DFT results

At the RPBE on r²SCAN geometries level, the recoil ejection of SiF from the surface of F-terminated Si(100)-(2×1) (one F per dimer atom) (SiF group with 3 Si–Si bonds to the solid and its Si at 1.51 Å below the outermost atom, launched as a whole along the outward normal, 1.18 nm² surface cell, T = 0 K) (remark: the same calculation in r2SCAN missed its lab check on differences between elements' cohesive energies) shows an unrelaxed removal energy of neutral SiF (all atoms fixed) of 5.46 eV.